r2SCAN+rVV10 gives Si-substituted HfO₂ with the tetragonal P42/nmc structure and an Si cation fraction of 6.25% (lattice-matched to the polar phase's (111) plane under -2% biaxial strain, own minimum-energy orientation, cation disorder from a single Hf₃₀Si₂O₆₄ SQS) (remark: the tetragonal cell is distorted, and is tetragonal only on average) a density ρ of 10.077 g cm⁻³ and an effective frequency of the polar phonons of 271 cm^-1. r2SCAN+rVV10 predicts that (Mg, Ta)-codoped t-HfO₂ (P42/nmc) with dopants on 6.25% and 12.5% of cation sites, respectively (fully relaxed, single Hf₂₆Ta₄Mg₂O₆₄ SQS) (remark: the tetragonal cell is distorted, and is tetragonal only on average) has a density ρ of 10.193 g cm⁻³ and an effective frequency of the polar phonons of 197 cm^-1.